First-principles data

When W substituting for Ga (W_Ga) in wurtzite GaN (charge +1, spin 1, about C3v symmetry, nucleus: N with 3 Ga at 1.98 Å and 1 W at 2.03 Å, 2.03 Å from the atom with the most spin) is calculated with r2SCAN on HSE06 geometries, the quadrupole coupling eQVzz/h of ¹⁴N is -0.25 MHz and the net spin on the atom (in its Voronoi cell) is 0.089 electrons.
We ran r²SCAN on an O atom (bonded to 1 Ga and 3 Zn; 3.22 Å from the defect) at interstitial H (charge -1; as a hydroxyl; nearest metals Zn at 2.3 Å, Zn at 2.5 Å, Zn at 2.5 Å, Zn at 2.6 Å and Ga at 2.9 Å) in a-InGaZnO (In:Ga:Zn = 1:1:4) (remark: not checked against measurements; a learned potential made the glass; it may ionize in a larger cell; metals trap two of the electrons, and in HSE06 such forms are almost never as stable as charge +1; includes a lasting rearrangement of the glass; without the cell's charged background, about 0.2 eV higher per unit of positive charge; with the core hole its sign may differ) and found that its initial-state O 1s binding-energy shift (relative to its element's mean in the defect-free film) is -0.16 eV and its initial-state O 1s binding-energy shift (relative to the same atom without the defect) is -0.14 eV.
We ran DD-PBE0 on HSE06 geometries on Ag substituting for Hf (Ag_Hf) in HfZrO₄ (Pc) (polar orthorhombic phase, Hf and Zr in alternate (001) planes, charge +1, spin 1, about C1 symmetry, nucleus: O with 2 Hf at 2.13 to 2.30 Å, 2 Zr at 2.15 to 2.30 Å and 1 O at 2.35 Å, 2.35 Å from the atom with the most spin) (remark: a lower, rearranged state exists) and found that its isotropic ¹⁷O hyperfine coupling a is -13.3 MHz, its axial ¹⁷O hyperfine coupling b (A∥ = a + 2b) is -11.6 MHz, its quadrupole coupling eQVzz/h of ¹⁷O is 2.02 MHz and its net spin on the atom (in its Voronoi cell) is 0.136 electrons.
We ran r2SCAN-D4//ωB97X-D3(BJ) on the gas-phase protolysis SiH2FI + HF → SiH2F2 + HI (remark: the same calculation in ωB97M-V missed its lab check on activation energies) and found that its activation enthalpy at 298 K (from separated reactants, singlet path) is 70.2 kJ/mol.
We ran harmonic transition-state theory on rev-vdW-DF2 on Ni(N,N,N',N'-tetramethylethylenediamine)Cl₂* + Al(C₂H₅)₂* → Ni(N,N,N',N'-tetramethylethylenediamine)Cl* + Al(C₂H₅)₂Cl* on Al-terminated Ni₂Al₃(10-11) (tmeda: tetramethylethylenediamine) (remark: this method missed its lab check on barriers) and found that its log10 of the forward rate constant in s⁻¹ (200 °C, per site at unit coverages) is 5.1, its log10 of the forward rate constant in s⁻¹ (300 °C, per site at unit coverages) is 6.3, its log10 of the forward rate constant in s⁻¹ (400 °C, per site at unit coverages) is 7.1 and its log10 of the backward rate constant in s⁻¹ (300 °C, per site at unit coverages) is 1.9.
When an antiparallel bilayer of GaSe-type AlSe on ZrS2 in AbC BaaB stacking (sites lettered from the bottom, anions in capitals, strained to a common lattice) is calculated with r2SCAN+rVV10 (remark: not checked against measurements), the valence band maximum relative to the vacuum above (at 0.28 of the way from Γ to K) is -6.058 eV, the share of the valence band maximum on layer 1 from the bottom is 8 %, the share of the valence band maximum on layer 2 from the bottom is 92 %, the conduction band minimum relative to the vacuum above (at M) is -5.213 eV, the share of the conduction band minimum on layer 1 from the bottom is 100 % and the share of the conduction band minimum on layer 2 from the bottom is 0.00 %.
When an ordered monolayer of the carboxylic acid C19H38O2 (R-COOH → RCOO* + ½ H2, R = octadecyl) on clean niobium (110) surface (molecular coverage 3.72 nm⁻², 2 per periodic cell) is calculated with rev-vdW-DF2 (remark: this kind of calculation missed its lab check; such tilts were far too large; a carboxylate has bent over, and binds through its carbon too), the mean tilt of the tails from the surface normal is 49.5 degrees.
When SiCl₂CH₃(ads) → SiClCH₃(ads) + Cl(ads) on Ti₅Si₃(0001) with mixed Si/Ti termination is calculated with r2SCAN+rVV10//rev-vdW-DF2 (remark: not checked against measurements; run without spin, with rev-vdW-DF2's change with spin added; the program warned about an electronic state), the reaction energy (each species adsorbed separately) is -1.18 eV.
When bond scission in N(CH₃)₂* yielding CH₃NCH₂* + H* on Si-terminated NbSi₂(10-12) after adsorption of an additional 13.7 Si atoms nm⁻² (A = 1.53 nm²) is calculated with r2SCAN+rVV10//rev-vdW-DF2 (remark: the same calculation in rev-vdW-DF2 missed its lab check on clean surfaces' barriers; the layer has a lower arrangement that the search missed; the surface itself rearranges), the energy of the transition state less that on the clean surface, both relative to the gas is -0.01 eV.
We ran HSE06 on r2SCAN geometries on a Zn atom (bonded to 4 O; 3.74 Å from the defect) at an O vacancy (charge 0; the missing O was bonded to 2 Ga and 1 Zn; nearest metals Zn at 1.6 Å, Ga at 1.7 Å, Ga at 1.7 Å, Ga at 3.2 Å and Ga at 3.7 Å) in amorphous gallium zinc oxide with an atomic Ga:Zn ratio of 5:1 (remark: such values missed their lab check; a learned potential made the glass) and found that its quadrupole coupling C_Q of ⁶⁷Zn is 16.1 MHz.
When the reaction N-H* + TaCl5 → N-TaCl4* + HCl (first ligand exchange) on β-Si₃N₄(0001) with mixed NH₂ (6.0 per nm²) and NH (6.0 per nm²) termination (surface supercell of 1.50 nm²) is calculated with r2SCAN+rVV10 (remark: not checked against measurements; other bonds change too), the reaction energy (from the separated reactants to the separated products) is -0.95 eV.
When zinc blende Zn₀.₆₇Mg₀.₃₃O:Se with Se on 8.33% of anion sites (zero pressure, one Zn₃₂Mg₁₆O₄₄Se₄ SQS) is calculated with HSE06 on r2SCAN+rVV10 geometries (remark: not checked against measurements), the highest filled level relative to the wurtzite phase's (aligned at the anions) is 0.68 eV and the lowest empty level relative to the wurtzite phase's (aligned at the anions) is -0.14 eV.
We ran r2SCAN + Landauer transport on W at the Σ7 (321)[-111] symmetric tilt grain boundary in fcc Cu (substituting for Cu, 4.18 solute atoms per nm²) (remark: this method missed its lab check on pure metals' clean boundaries; may not be converged) and found that its specific resistance added to the clean boundary's is 0.777 fΩ m², its specific resistance is 0.933 fΩ m², its mean electron reflection probability is 51.7 % and its Landauer conductance per area is 0.5536 ×10¹⁵ S/m².
We ran rev-vdW-DF2 on r2SCAN+rVV10 geometries on the reaction Zn-O + H2O → Zn-OH + H-O of one molecule with one Zn-O bond in vitreous ZnSnO₃ (at one 1.98 Å bond picked for a low product, with the attacked Zn bonded to 5 O, and the leaving O to 2 Zn and 2 Sn at angles of 94°, 102° and 108° to the bond) (remark: not checked against measurements; a learned potential made the glass; the search is unsure in glasses with a metal) and found that its energy of the molecule beside the bond before it reacts (relative to the free gas and the empty glass) is -0.43 eV.
When Ni in an interstitial position (Niᵢ) in zinc-blende SiC (+1 charge state with 1 unpaired e⁻) is calculated with HSE, the distance from Ni to Si (the 2 nearest Si among the neighbors of Ni and of its starting site) is 2.22 Å, the stretching force constant between Ni and Si (the 2 nearest Si among the neighbors of Ni and of its starting site) is 7.8 eV/Å², the distance from Ni to Si (the 3rd nearest Si among the neighbors of Ni and of its starting site) is 2.27 Å, the stretching force constant between Ni and Si (the 3rd nearest Si among the neighbors of Ni and of its starting site) is 5.6 eV/Å², the distance from Ni to Si (the 4th nearest Si among the neighbors of Ni and of its starting site) is 2.32 Å and the stretching force constant between Ni and Si (the 4th nearest Si among the neighbors of Ni and of its starting site) is 5.0 eV/Å².
We ran LDA on r2SCAN+rVV10 geometries on a wurtzite Al₀.₆₇Sc₀.₃₃N (0001) film on a Mo(110) bottom contact and under a W(110) top contact, electrodes shorted (8 cation planes thick, ordered alloy with zigzag chains of the rarer cation, bcc Mo and bcc W strained to fit the film, abrupt single-domain model, polarized away from the top interface) (remark: the same calculation in HSE06 missed its lab check) and found that its electron barrier (interface that the polarization points away from) is 0.70 eV, its electron barrier (interface that the polarization points toward) is 1.10 eV, its hole barrier (interface that the polarization points away from) is 2.10 eV and its hole barrier (interface that the polarization points toward) is 1.70 eV.
We ran r2SCAN on HSE06 geometries on a substitutional Mg impurity neighboring a substitutional Si impurity (Mg_C–Si_C) in C (Fd-3m) (charge -1, spin 1/2, about Cs symmetry, nucleus: Si with 4 C at 1.83 to 1.94 Å and 1 Mg at 2.22 Å, part of the defect, 1.94 Å from the atom with the most spin) (remark: the isotropic part lacks core polarization) and found that its isotropic ²⁹Si hyperfine coupling a is 3.73 MHz and its axial ²⁹Si hyperfine coupling b (A∥ = a + 2b) is -3.38 MHz.
When an individual Ta atom on the (100) surface of Fe is calculated with transition-state theory on r2SCAN+rVV10 with RPBE's prefactor (remark: this method missed its lab check on barriers; the prefactor is assumed, and may be tenfold off), the rate per path of exchange with a surface atom (25 °C) is 0.087 s⁻¹, the rate per path of exchange with a surface atom (100 °C) is 40 s⁻¹, the rate per path of exchange with a surface atom (250 °C) is 42000 s⁻¹ and the rate per path of exchange with a surface atom (400 °C) is 2e+06 s⁻¹.
We ran r2SCAN on HSE06 geometries on C substituting for O neighboring F substituting for O (C_O–F_O) in α-Al₂O₃ (charge +1, spin 1, about C1 symmetry, nucleus: C with 4 Al at 1.93 to 2.10 Å, part of the defect and with the most spin) (remark: the ground state is unsure) and found that its net spin on the atom (in its Voronoi cell) is 1.417 electrons.
We ran r2SCAN+rVV10//rev-vdW-DF2 on CH₃ on EtCp-covered Al/Ni-terminated NiAl(110) (3.0 EtCp per nm²) (A = 1.64 nm²) (remark: the same calculation in rev-vdW-DF2 missed its lab check on clean surfaces; the clean surface's cell may differ in width) and found that its change in adsorption energy from the clean surface (positive if weaker) is 0.31 eV.
When the band of the symmetric C-H stretch of CH2 bonded to C and Mo (one mode per cell) at the reacting site after the step O-MoCl4* + BEt3 → O-MoEtCl3* + BEt2Cl (earlier: MoCl5 binds at O-H and loses Cl as HCl) on α-cristobalite SiO₂(101) slab bearing 4.9 single silanols (≡Si-OH) per square nanometer of surface (simulation cell of 1.6 nm²) is calculated with GGA-PBEsol (remark: not checked against measurements; the product may have lower forms), the infrared intensity (per cell, field normal to the surface) is 2.7 km/mol.
When a Ga atom (bonded to 4 O; 2.52 Å from the defect) at interstitial H (charge +1; as a hydroxyl; nearest metals Zn at 2.4 Å, Ga at 2.4 Å, Ga at 2.5 Å, Zn at 2.6 Å and Ga at 2.7 Å) in amorphous gallium zinc oxide with an atomic Ga:Zn ratio of 2:1 is calculated with r²SCAN (remark: such values missed their lab check; a learned potential made the glass), the quadrupole coupling C_Q of ⁷¹Ga is -11.2 MHz and the field-gradient asymmetry η is 0.38.
When Sr-doped rock-salt CaO (4 Sr replacing Ca in 16 formula units) (one SQS supercell, lattice and ions fully relaxed) is calculated with DFT-LDA (remark: not checked against measurements), the energy relative to 0.75 rock-salt CaO + 0.25 rock-salt SrO is 54.9 meV per formula unit.
We ran rev-vdW-DF2 on NH₂ adsorbed on the N-precovered (7.2 nm⁻²), Si-terminated (112) surface of tetragonal WSi₂ (A = 1.24 nm²) (remark: this method missed its lab check on clean surfaces; the surface itself rearranges) and found that its formation energy (against NH3(g) and H2(g)) is -1.16 eV and its change in adsorption energy from the clean surface (positive if weaker) is -0.09 eV.